Calculated properties

compound & system & functional & remark & result \\
\hline
Pt in place of Mo at the interface of MoSi2(110) on Si(001) & 1.12×10¹⁴ per cm² & DFT (r2SCAN) & another sort of site lies lower; an idealized interface; this method failed its lab check & segregation energy from bulk MoSi2 -1.72 eV; ΔφBn, doped minus clean interface -0.03 eV \\
O in an interstitial site at the interface between NiSi0.5Ge0.5(010) and the Si0.5Ge0.5(001) substrate & 0.81×10¹⁴ atoms/cm² & DFT (r2SCAN) & another sort of site lies lower; an idealized interface; this method failed its lab check & segregation energy from bulk Si0.5Ge0.5 -0.33 eV; segregation energy from bulk NiSi0.5Ge0.5 -2.77 eV \\
As in place of Ge or Si at the interface of NiSi0.5Ge0.5(010) on Si0.5Ge0.5(001) & 0.81×10¹⁴ per cm² & DFT (r2SCAN) & a nearly equal site gives another shift; the reference site may not be converged; an idealized interface; this method failed its lab check & segregation energy from bulk Si0.5Ge0.5 -0.60 eV; segregation energy from bulk NiSi0.5Ge0.5 -0.31 eV \\
As incorporated on Ge or Si sites at the boundary between the Si0.75Ge0.25 layer and the underlying Si(001) & 1.69×10¹⁴ atoms/cm² & hybrid DFT (HSE06) & the alloy is an ordered stand-in & solute segregation energy ΔE_seg referenced to a bulk-like site in Si -0.01 eV; segregation energy from bulk Si0.75Ge0.25 0.02 eV; partitioning energy (bulk Si0.75Ge0.25 minus bulk Si) -0.03 eV \\
interstitial Cl at the SiO2/Si(001) interface, model with a dimer & 0.84×10¹⁴ atoms/cm² & DFT (r2SCAN) & an idealized interface; this method failed its lab check & solute segregation energy ΔE_seg referenced to a bulk-like site in Si -2.56 eV; ΔV_dopant (electron energy, SiO2 − Si) -0.09 eV \\
interfacial antimony impurity on silicon lattice sites, epitaxial CoSi2(111) on Si(111), type A & 0.65×10¹⁴ atoms/cm² & DFT (r2SCAN) & the contact is strongly strained; an idealized interface; this method failed its lab check & solute segregation energy ΔE_seg referenced to a bulk-like site in Si -0.34 eV; segregation energy from bulk CoSi2 -0.71 eV \\
Mo impurity at the Ti site of the TiSi(010)/Si(110) heterointerface & 1.59×10¹⁴ atoms/cm² & hybrid DFT (HSE06) & the contact is strongly strained; an idealized interface; the same calculation in r2SCAN failed its lab check & segregation energy from bulk TiSi -0.38 eV \\
interfacial Cu interstitial, TiSi(111) on Si(001) & 1.12×10¹⁴ atoms/cm² & DFT (r2SCAN) & another sort of site lies lower; a nearly equal site gives another shift; an idealized interface; this method failed its lab check & solute segregation energy ΔE_seg referenced to a bulk-like site in Si -1.60 eV; segregation energy from bulk TiSi -2.10 eV; partitioning energy (bulk TiSi minus bulk Si) 0.49 eV; ΔφBn, doped minus clean interface -0.11 eV \\
Al_Si at the TiN(111)/Si(111) interface & 1.95×10¹⁴ atoms/cm² & DFT (r2SCAN) & the reference site may not be converged; a lone dopant may differ; an idealized interface; this method failed its lab check & solute segregation energy ΔE_seg referenced to a bulk-like site in Si -1.20 eV \\
Se_Si at the NiSi2(110)/Si(110) interface & 1.59×10¹⁴ atoms/cm² & hybrid DFT (HSE06) & an idealized interface; the same calculation in r2SCAN failed its lab check & solute segregation energy ΔE_seg referenced to a bulk-like site in Si -1.37 eV; segregation energy from bulk NiSi2 -1.17 eV; partitioning energy (bulk NiSi2 minus bulk Si) -0.21 eV; ΔφBn, doped minus clean interface -0.13 eV \\
Se_Si at the PtSi(110)/Si(111) interface & 0.65×10¹⁴ atoms/cm² & DFT (r2SCAN) & an idealized interface; this method failed its lab check & solute segregation energy ΔE_seg referenced to a bulk-like site in Si -1.88 eV; segregation energy from bulk PtSi -2.42 eV; ΔφBn, doped minus clean interface -0.06 eV \\
interfacial O interstitial, TiSi(001) on Si(111) & 1.95×10¹⁴ atoms/cm² & DFT (r2SCAN) & the contact is strongly strained; an idealized interface; this method failed its lab check & solute segregation energy ΔE_seg referenced to a bulk-like site in Si -0.09 eV; segregation energy from bulk TiSi -0.67 eV; partitioning energy (bulk TiSi minus bulk Si) 0.59 eV \\
As in place of Si at the interface of TiSi(010) on Si(110) & 1.59×10¹⁴ per cm² & hybrid DFT (HSE06) & the contact is strongly strained; an idealized interface; the same calculation in r2SCAN failed its lab check & solute segregation energy ΔE_seg referenced to a bulk-like site in Si -1.21 eV; segregation energy from bulk TiSi -0.88 eV; partitioning energy (bulk TiSi minus bulk Si) -0.33 eV \\
substitutional N on the Si site at the GaP/Si(001) interface & 1.69×10¹⁴ atoms/cm² & DFT (r2SCAN) & another sort of site lies lower & solute segregation energy ΔE_seg referenced to a bulk-like site in Si -0.52 eV; change in ΔEv and ΔEc (GaP − Si) -0.03 eV \\
4H-SiC(0001)/TiC(111) heterointerface with Co atoms occupying Ti sites & 3.05×10¹⁴ atoms/cm² & hybrid DFT (HSE06) & a lone dopant may differ; an idealized interface; the same calculation in r2SCAN failed its lab check on Si and Ge & segregation energy from bulk TiC -1.82 eV; ΔφBn, doped minus clean interface -0.33 eV \\
Si(001)/CoSi2(001) heterointerface of the sevenfold type with B atoms occupying Si sites & 1.69×10¹⁴ atoms/cm² & DFT (r2SCAN) & another sort of site lies lower; the contact is strongly strained; the reference site may not be converged; an idealized interface; this method failed its lab check & solute segregation energy ΔE_seg referenced to a bulk-like site in Si -0.32 eV; segregation energy from bulk CoSi2 -1.29 eV; partitioning energy (bulk CoSi2 minus bulk Si) 0.98 eV \\
La substituting for Co at the CoSi2(001)/Si0.5Ge0.5(001) interface & 1.62×10¹⁴ atoms/cm² & hybrid DFT (HSE06) & another sort of site lies lower; the contact is strongly strained; a lone dopant may differ; an idealized interface; the same calculation in r2SCAN failed its lab check & segregation energy from bulk CoSi2 -2.56 eV \\
Bi_Si at the NiSi2(110)/Si(110) interface & 1.59×10¹⁴ atoms/cm² & DFT (r2SCAN) & an idealized interface; this method failed its lab check & solute segregation energy ΔE_seg referenced to a bulk-like site in Si -0.55 eV; segregation energy from bulk NiSi2 -1.70 eV; partitioning energy (bulk NiSi2 minus bulk Si) 1.15 eV; ΔφBn, doped minus clean interface -0.09 eV \\
gallium substituting for indium at the Au(001)/InP(001) interface & 1.43×10¹⁴ atoms/cm² & hybrid DFT (HSE06) & an idealized interface; the same calculation in r2SCAN failed its lab check on Si and Ge & segregation energy from bulk InP -0.01 eV; ΔφBn, doped minus clean interface -0.01 eV \\
Ga replacing Si at the interface between Si(111) and SiO2, graded interface structure & 0.49×10¹⁴ atoms/cm² & DFT (r2SCAN) & an idealized interface; this method failed its lab check & solute segregation energy ΔE_seg referenced to a bulk-like site in Si -0.01 eV \\
O in place of C at the interface of TiC(111) on 4H-SiC(0001) & 3.05×10¹⁴ per cm² & DFT (r2SCAN) & a lone dopant may differ; an idealized interface; this method failed its lab check on Si and Ge & segregation energy from bulk 4H-SiC -3.63 eV; segregation energy from bulk TiC 0.60 eV; impurity energy difference between bulk TiC and bulk 4H-SiC, E(TiC) − E(4H-SiC) -4.23 eV; ΔφBn, doped minus clean interface -0.10 eV \\
F_i at the C49-TiSi2(021)/Si(110) interface & 1.19×10¹⁴ atoms/cm² & hybrid DFT (HSE06) & another sort of site lies lower; the contact is strongly strained; an idealized interface; the same calculation in r2SCAN failed its lab check & solute segregation energy ΔE_seg referenced to a bulk-like site in Si -2.36 eV; segregation energy referenced to the C49-TiSi2 interior (negative favours the interface) -3.72 eV; partitioning energy of the impurity between C49-TiSi2 and Si, referenced to bulk Si 1.36 eV \\
interstitial hydrogen impurity at the interface between Au(001) and GaAs(001) & 1.56×10¹⁴ atoms/cm² & DFT (r2SCAN) & a lone dopant may differ; an idealized interface; this method failed its lab check on Si and Ge & segregation energy from bulk GaAs -1.46 eV; solute segregation energy ΔE_seg referenced to a bulk-like site in Au -0.52 eV; partition energy ΔE (in Au − in GaAs) -0.95 eV; ΔφBn, doped minus clean interface -0.07 eV \\
phosphorus occupying the arsenic site at the boundary between the In0.5Al0.5As layer and the underlying In0.5Ga0.5As(001) & 1.44×10¹⁴ atoms/cm² & DFT (r2SCAN) & - & segregation energy from bulk In0.5Ga0.5As -0.06 eV; segregation energy from bulk In0.5Al0.5As 0.00 eV; partitioning energy (bulk In0.5Al0.5As minus bulk In0.5Ga0.5As) -0.06 eV; band offset shift (In0.5Al0.5As − In0.5Ga0.5As) 0.00 eV \\
C49-TiSi2(010)/Si0.5Ge0.5(001) contact with Pt replacing Ti at the interface & 0.81×10¹⁴ atoms/cm² & DFT (r2SCAN) & another sort of site lies lower; an idealized interface; this method failed its lab check & segregation energy referenced to the C49-TiSi2 interior (negative favours the interface) -2.37 eV \\
In replacing Ge or Si at the interface between Ge and the Si(111) substrate & 1.95×10¹⁴ atoms/cm² & DFT (r2SCAN) & - & solute segregation energy ΔE_seg referenced to a bulk-like site in Si -0.42 eV; solute segregation energy ΔE_seg referenced to a bulk-like site in Ge 0.05 eV; partitioning energy (bulk Ge minus bulk Si) -0.47 eV \\
Ge/Si0.25Ge0.75(001) heterojunction with an interfacial Ge or Si atom replaced by Tl & 0.79×10¹⁴ atoms/cm² & DFT (r2SCAN) & the alloy is an ordered stand-in & segregation energy from bulk Si0.25Ge0.75 -0.09 eV; solute segregation energy ΔE_seg referenced to a bulk-like site in Ge 0.03 eV \\
Al0.5Ga0.5As/GaAs(001) heterojunction with an interfacial F interstitial & 1.56×10¹⁴ atoms/cm² & DFT (r2SCAN) & - & segregation energy from bulk GaAs -0.85 eV; segregation energy from bulk Al0.5Ga0.5As -0.06 eV; partitioning energy (bulk Al0.5Ga0.5As minus bulk GaAs) -0.79 eV \\
Si_Ge at the NiGe(001)/Ge(001) interface & 1.03×10¹⁴ atoms/cm² & DFT (r2SCAN) & the contact is strongly strained; an idealized interface; this method failed its lab check & solute segregation energy ΔE_seg referenced to a bulk-like site in Ge -0.41 eV; segregation energy from bulk NiGe -0.08 eV; partitioning energy (bulk NiGe minus bulk Ge) -0.33 eV \\
Na (interstitial) at the boundary between the GaAs layer and the underlying Ge(001) & 1.55×10¹⁴ atoms/cm² & hybrid DFT (HSE06) & - & solute segregation energy ΔE_seg referenced to a bulk-like site in Ge -0.06 eV; segregation energy from bulk GaAs -0.18 eV; partitioning energy (bulk GaAs minus bulk Ge) 0.12 eV \\
Ti impurity at the Ni site of the NiGe(101)/Ge(111) heterointerface & 1.79×10¹⁴ atoms/cm² & DFT (r2SCAN) & an idealized interface; this method failed its lab check & segregation energy from bulk NiGe -0.70 eV \\
P in place of Ge at the interface of TiGe2(010) on Ge(001) & 1.24×10¹⁴ per cm² & DFT (r2SCAN) & the contact is strongly strained; the reference site may not be converged; an idealized interface; this method failed its lab check & solute segregation energy ΔE_seg referenced to a bulk-like site in Ge -1.45 eV; segregation energy from bulk TiGe2 -0.40 eV; partitioning energy (bulk TiGe2 minus bulk Ge) -1.04 eV \\